Simulation summary

* bare TiN(100) slab, reaction Mo(NtBu)2(NMe2)2 → Mo(NtBu)2(NMe2)* + NMe2* (Mo(NtBu)2(NMe2)2 = bis(tert-butylimido)bis(dimethylamido)molybdenum) at a full inhibitor layer of acetylacetone (enol) (bound by Hacac → C5H7O2* + ½ H2; 3.4 per nm²), 1.78 nm² cell, gas at 10 Pa: transition-state theory on rev-vdW-DF2//r2SCAN+rVV10 (remark: not checked against measurements; from a constrained structure, not a true saddle; its electronic state is in doubt; the final products' energy is unknown; with estimated vibrations) log10 of the net rate per site in s⁻¹, ignoring competing reactions (150 °C) -51.5, log10 of the net rate per site in s⁻¹, ignoring competing reactions (250 °C) -43.0, log10 of the net rate per site in s⁻¹, ignoring competing reactions (350 °C) -37.3
* amorphous HfO2 with 6.7 OH per nm², reaction O-H* + Hf(MeCp)2Me2 → O-Hf(MeCp)Me2* + MeCpH (Hf(MeCp)2Me2 = dimethylbis(methylcyclopentadienyl)hafnium) at a full inhibitor layer of aniline (bound by aniline + OH* → C6H6N* + H2O; 4.2 per nm²), less one molecule per cell,, 1.19 nm² cell, gas at 10 Pa: transition-state theory on optB88-vdW//r2SCAN+rVV10 (remark: not checked against measurements; a surface atom is drawn up, over an unknown barrier; an unconfirmed saddle; one patch of a glass that a learned potential made; with estimated vibrations) log10 of the net rate per site in s⁻¹, ignoring competing reactions (150 °C) -22.9, log10 of the net rate per site in s⁻¹, ignoring competing reactions (250 °C) -19.1, log10 of the net rate per site in s⁻¹, ignoring competing reactions (350 °C) -16.4
* clean (111) surface of copper, reaction Hf(OtBu)4 → C16H35HfO4* + H* (by C-H scission; Hf(OtBu)4 = tetrakis(tert-butoxo)hafnium) at a full inhibitor layer of butanethiol (bound by BuSH → C4H9S* + ½ H2; 6.1 per nm²), less one molecule per cell,, 1.48 nm² cell, gas at 10 Pa: transition-state theory on r2SCAN+rVV10 (remark: not checked against measurements; a surface atom is drawn up, over an unknown barrier; an unconfirmed saddle; assumes that the H is carried off; with estimated vibrations) log10 of the net rate per site in s⁻¹, ignoring competing reactions (150 °C) -25.4, log10 of the net rate per site in s⁻¹, ignoring competing reactions (250 °C) -21.6, log10 of the net rate per site in s⁻¹, ignoring competing reactions (350 °C) -19.0
* bare WC(0001), ending in W, reaction H2 → H* + H*, 0.88 nm² cell, gas at 10 Pa: transition-state theory on r2SCAN+rVV10 (remark: this method missed its lab check on barriers; assumes that the H is carried off) log10 of the net rate per site in s⁻¹, ignoring competing reactions (150 °C) 5.3, log10 of the net rate per site in s⁻¹, ignoring competing reactions (250 °C) 5.2, log10 of the net rate per site in s⁻¹, ignoring competing reactions (350 °C) 5.1, log10 of the net rate per site in s⁻¹, ignoring competing reactions (450 °C) 5.0
* clean (110) surface of tungsten, reaction Ru(tmm)(CO)3 → Ru(tmm)(CO)3* (between the inhibitors; Ru(tmm)(CO)3 = tricarbonyl(trimethylenemethane)ruthenium) at a full inhibitor layer of (dimethylamino)trimethylsilane (bound by SiMe3(NMe2) → SiC5H14N* + ½ H2; 2.0 per nm²), 1.48 nm² cell, gas at 10 Pa: transition-state theory on r2SCAN+rVV10 (remark: not checked against measurements; from a constrained structure, not a true saddle; the top may be a constrained point on the way into the layer; with estimated vibrations) log10 of the net rate per site in s⁻¹, ignoring competing reactions (150 °C) -14.9, log10 of the net rate per site in s⁻¹, ignoring competing reactions (250 °C) -12.4, log10 of the net rate per site in s⁻¹, ignoring competing reactions (350 °C) -10.6
* clean (0001) surface of cobalt, reaction HfCl4 → HfCl3* + Cl*, 0.84 nm² cell, gas at 10 Pa: transition-state theory on optB88-vdW//r2SCAN+rVV10 (remark: r2SCAN+rVV10 missed its lab check on sticking probabilities; the product can fall back, so it assumes a further step that takes 1 s) log10 of the net rate per site in s⁻¹, ignoring competing reactions (150 °C) 0.5, log10 of the net rate per site in s⁻¹, ignoring competing reactions (250 °C) 0.5, log10 of the net rate per site in s⁻¹, ignoring competing reactions (350 °C) 0.4, log10 of the net rate per site in s⁻¹, ignoring competing reactions (450 °C) -0.1
* amorphous Si3N4 with 4.3 NH2 and 4.3 NH per nm², reaction MeSH → SMe* + H* (by S-H scission, opening one of the surface's Si-N bonds; MeSH = methanethiol), 1.16 nm² cell, gas at 10 Pa: transition-state theory on ωB97M-V//r2SCAN+rVV10 (remark: r2SCAN+rVV10 missed its lab check on sticking probabilities; its edge-sharing tetrahedra may be unusually reactive; one patch of a glass that a learned potential made; the product can fall back, so it assumes a further step that takes 1 s; the slab has a lower form; with estimated vibrations) log10 of the net rate per site in s⁻¹, ignoring competing reactions (150 °C) -7.2, log10 of the net rate per site in s⁻¹, ignoring competing reactions (250 °C) -8.1, log10 of the net rate per site in s⁻¹, ignoring competing reactions (350 °C) -8.8, log10 of the net rate per site in s⁻¹, ignoring competing reactions (450 °C) -9.2
* clean (0001) surface of ruthenium, reaction [C2H5O]* + Ru(PhEt)(Et-chd) → [C2H5O]Ru(PhEt)* + Et-chd (Ru(PhEt)(Et-chd) = (1-ethyl-1,4-cyclohexadiene)(ethylbenzene)ruthenium) at a full inhibitor layer of ethanol (bound by EtOH → C2H5O* + ½ H2; 5.7 per nm²), 1.57 nm² cell, gas at 10 Pa: transition-state theory on rev-vdW-DF2//r2SCAN+rVV10 (remark: not checked against measurements; from a constrained structure, not a true saddle; the products lie above the transition state; with estimated vibrations) log10 of the net rate per site in s⁻¹, ignoring competing reactions (150 °C) -33.3, log10 of the net rate per site in s⁻¹, ignoring competing reactions (250 °C) -26.9, log10 of the net rate per site in s⁻¹, ignoring competing reactions (350 °C) -22.5